Formula; Space group; Functional; G [GPa]; Tensile modulus [GPa]
OP2Si2; #164; r2SCAN+rVV10; 36; 85
FeCo3Ga4; Im-3m; PBEsol; 103; 265
Ag4CdSn; #38; PBEsol; 29; 79
SnTe4Tl2Zn; #121; r2SCAN+rVV10; 16; 41
Cu2Se3Si; #9; r²SCAN; 32; 83
AgMg2AlTe4; I-4; r2SCAN+rVV10; 15; 39
Cs2NiO2; #139; r2SCAN+U; 10; 27
K15NaNi8O16; #8; r2SCAN+U; 17; 43
B4K6Nb3O24Ta3; #26; r²SCAN; 57; 150
AgO2Y; #166; r²SCAN; 30.9; 85.2
Mg4MnO5; #166; r2SCAN+U; 116; 282
Cu2GaBS4; I-4; r²SCAN; 50; 129